Q: What does PET-OMat-S (machine-learned potential) give for monoclinic ZnSnPSb (Cc)?
A: The ΔEf is -0.1 eV per atom.